Calculated properties

Formula & Space group & Functional & Result \\
\hline
AuIr$_2$Ca$_8$ & Cm, monoclinic & r²SCAN & n(Ir 5d) per atom summed over filled states 8.9; iridium 5d band centre (filled states only, Fermi level at zero) -1.93 eV; n(Au 5d) per atom summed over filled states 9.9; gold 5d band centre (filled states only, Fermi level at zero) -4.63 eV \\
ordered BaSe$_{0.8}$S$_{0.2}$ & Immm, orthorhombic & r2SCAN+rVV10 & C44 16.4 GPa; C55 41.5 GPa; C66 16.5 GPa \\
LaRh6GeSi3 & P-6m2 & r²SCAN & average net Bader charge per La atom 1.58 e; average net Bader charge per Rh atom -0.60 e; average net Bader charge per Ge atom 0.46 e; average net Bader charge per Si atom 0.52 e \\
Zn$_{15}$Au & P$\bar{6}$m2, hexagonal & r²SCAN & plasma frequency 6.90 eV; RMS Fermi velocity 11.9 ×10⁵ m/s; ρ$_0$ × λ 13.1 ×10⁻¹⁶ Ω m²; min. plasma freq. 6.56 eV; largest intraband plasma frequency 7.53 eV; ρλ along the most favorable axis 11.1 ×10⁻¹⁶ Ω m² \\
GaCo$_2$Se$_4$ & Fd$\bar{3}$m, cubic & r²SCAN & formation energy from the elements -0.42 eV atom⁻¹ \\
MnCs$_3$H$_6$ & Fm$\bar{3}$m, cubic & r²SCAN & minimum Mn–H interatomic distance 1.76 Å; minimum Cs–H interatomic distance 2.89 Å \\
RuTl$_3$O$_7$ & Pbam, orthorhombic & r²SCAN & average Bader volume of Tl 16.1 Å³; average Bader volume of Ru 9.6 Å³; average Bader volume of O 12.4 Å³ \\
Ag$_2$MnFe$_2$P$_3$O$_{12}$ & C2/c, monoclinic & r2SCAN+U & C46 0.2 GPa \\
ZnIr$_6$Co & C2/m, monoclinic & r²SCAN & n(Co 3d) per atom summed over filled states 7.6; cobalt 3d band centre (filled states only, Fermi level at zero) -2.72 eV; n(Ir 5d) per atom summed over filled states 7.9; iridium 5d band centre (filled states only, Fermi level at zero) -3.55 eV; n(Zn 3d) per atom summed over filled states 9.9; zinc 3d band centre (filled states only, Fermi level at zero) -7.39 eV \\
Sr4Ag3Ga & Pmm2 & r²SCAN & unscreened Drude plasma energy 3.09 eV; lowest principal unscreened plasma frequency 2.36 eV; energy of the lowest plasmon mode 8.07 eV; localized surface plasmon resonance quality factor −ε$_1$/ε$_2$ at 633 nm 0.72; solar absorptance α$_s$ (opaque) 36 %; fraction of daylight transmitted by a 10-nm-thick film 46 % \\
GdRuGe & Pnma & r²SCAN & local magnetic moment on Gd 7.11 μB; local magnetic moment on Ru -0.06 μB \\
IrK$_2$Rb$_2$O$_4$ & C2/m, monoclinic & r2SCAN shifted to the HSE06 gap & n (λ = 589 nm, E at 27° to a) 1.70; index of refraction at 22° to the b-axis for a wavelength of 589 nm 2.04; index of refraction at 589 nm for light polarized 46° from the c-axis 2.05 \\